Simulation summary

LaYAuZn [F-43m]
functional: DFT-r2SCAN
theoretical band gap: 0.00 eV

monoclinic Na₂CoV₂O₄F₆·2H₂O [P2₁/c]
functional: DFT-HSE06
theoretical band gap: 3.39 eV

tetragonal NaNiAlF₆ [P4₂nm]
functional: DFT-HSE06
theoretical band gap: 6.54 eV

tetragonal Ca₃MgSn₁₂ [P4/mmm]
functional: DFT-r2SCAN
theoretical band gap: 0.00 eV

orthorhombic Li₂NiCl₅ [Cmcm]
functional: DFT-HSE06
theoretical band gap: 1.16 eV

C10H22Cl2CuN2 [C2]
functional: DFT-HSE06
theoretical band gap: 3.02 eV

rhombohedral Ag₂CdPuO₆ [R3̄]
functional: DFT-HSE06
theoretical band gap: 0.00 eV

hexagonal Zr₃Nb₂Ge₃ [P6₃/mcm]
functional: DFT-r2SCAN
theoretical band gap: 0.00 eV

triclinic CsKH₄ [P1]
functional: DFT-HSE06
theoretical band gap: 3.74 eV

monoclinic SrLa₅Bi₆ [C2/m]
functional: r2SCAN+rVV10
theoretical band gap: 0.00 eV

Ca2H3Cl [P-3m1]
functional: DFT-HSE06
theoretical band gap: 2.56 eV

monoclinic C₈H₆Br₂Cu₂N₄ [P2₁/c]
functional: DFT-HSE06
theoretical band gap: 1.68 eV

BaHCl [P4/nmm]
functional: DFT-HSE06
theoretical band gap: 4.52 eV

orthorhombic LiHfSbS₄ [Imma]
functional: DFT-HSE06
theoretical band gap: 1.25 eV

monoclinic Pb₆Se₅S [C2/m]
functional: DFT-HSE06
theoretical band gap: 0.73 eV

monoclinic Pt(NH₃)₄Cl₂·4NH₃ [P2₁/c]
functional: DFT-HSE06
theoretical band gap: 5.48 eV

triclinic YMnW₂O₈ [P1]
functional: r2SCAN+U
theoretical band gap: 1.85 eV

tetragonal NaLi₂TlI₄ [I4̄2m]
functional: DFT-HSE06
theoretical band gap: 3.95 eV

Cs2GeI2Br2 [I4/mmm]
functional: DFT-HSE06
theoretical band gap: 1.31 eV

monoclinic CsNi(CO₃)₂ [C2/c]
functional: DFT-HSE06
theoretical band gap: 0.00 eV

LaSnOS2 [P4/nmm]
functional: DFT-HSE06
theoretical band gap: 0.00 eV

tetragonal Rb₄Ru₂OCl₁₀ [I4/mmm]
functional: DFT-HSE06
theoretical band gap: 1.61 eV

tetragonal Tl₂MgCrF₆ [I4/mmm]
functional: DFT-HSE06
theoretical band gap: 2.54 eV

Ba2PmUO6 [Fm-3m]
functional: DFT-HSE06
remark: 4f levels left out
theoretical band gap: 3.98 eV